orthorhombic WCoP(2 1 0) surface [Pnma], spin-unpolarized
functional: r²SCAN
surface energy per unit area: 2.02 J m⁻²

trigonal TiRe$_4$OsN$_2$(10$\bar{1}$0) surface [P$\bar{3}$m1]
functional: r²SCAN
surface energy per unit area: 2.98 J m⁻²

CsTaNbS4 [Pm], (010) surface, another cut
functional: r²SCAN
surface energy per unit area: 0.61 J m⁻²

LiRuGe [Cmcm], (010) surface
functional: r²SCAN
surface energy per unit area: 0.36 J m⁻²

cubic BaHg(2 1 1) surface [Pm$\bar{3}$m]
functional: GGA-PBE
surface energy per unit area: 0.43 J m⁻²

tetragonal Th$_2$Sn(2 1 1) surface [I4/mcm]
functional: GGA-PBE
surface energy per unit area: 1.12 J m⁻²

cubic LiTiPtAl(1 1 1) surface [F$\bar{4}$3m]
functional: r2SCAN+rVV10
remark: may be polar
surface energy per unit area: 1.95 J m⁻²

inverse perovskite La$_3$InO(2 1 1) surface
functional: GGA-PBE
surface energy per unit area: 0.97 J m⁻²

cubic CaZrNi$_4$(1 1 1) surface [F$\bar{4}$3m], spin-unpolarized
functional: r²SCAN
surface energy per unit area: 1.52 J m⁻²

hexagonal LaPt$_2$B(10$\bar{1}$0) surface [P6$_2$22]
functional: r2SCAN+rVV10
surface energy per unit area: 1.68 J m⁻²

ThSi2 [P6/mmm], (20-21) surface
functional: GGA-PBE
surface energy per unit area: 1.01 J m⁻²

NaHf2RuAu2 [P4/mmm], (001) surface
functional: r²SCAN
surface energy per unit area: 0.63 J m⁻²

orthorhombic BaPd$_2$Si(1 0 0) surface [Pmmn]
functional: r²SCAN
surface energy per unit area: 0.94 J m⁻²

MoB2P4 [P63/mmc], (0001) surface
functional: r²SCAN
surface energy per unit area: 2.07 J m⁻²

monoclinic ordered Hf$_{0.5}$Zr$_{0.5}$O$_2$(0 0 1) surface [P2$_1$]
functional: r²SCAN
surface energy per unit area: 1.64 J m⁻²

LaCu2Ge2 [I4/mmm], (001) surface
functional: r2SCAN+rVV10
surface energy per unit area: 1.67 J m⁻²